Simulation summary

LiCa$_2$AgAs$_2$ (space group No. 26) was studied in r²SCAN, averaged at 300 K, where its average hole effective mass equals 0.29 mₑ.

Within a calculation of effective masses (r²SCAN on HSE06's structure, without spin-orbit coupling), YSnSbO6 (space group P321) is found to have an average hole effective mass of 16.35 mₑ, a heaviest principal electron mass of 0.39 mₑ, an energy separation to the next conduction band at the CBM of 1.90 eV, a valence-band DOS effective mass of 17.92 mₑ, a hole effective mass in the lightest direction of 7.48 mₑ and a largest principal effective mass of holes of 40.13 mₑ.

Within a calculation of effective masses (r²SCAN on HSE06's structure, without spin-orbit coupling), Ga2AlN3 (space group Cmc21) is found to have an average hole effective mass of 1.63 mₑ, a m*$_{DOS}$,e of 0.25 mₑ, a minimum directional electron effective mass of 0.24 mₑ, a heaviest principal electron mass of 0.26 mₑ, an energy separation to the next conduction band at the CBM of 2.36 eV and a valence-band DOS effective mass of 2.40 mₑ.

MnAlSi (space group No. 43) was studied in r²SCAN+rVV10, averaged at 300 K, where its average hole effective mass equals 1.39 mₑ.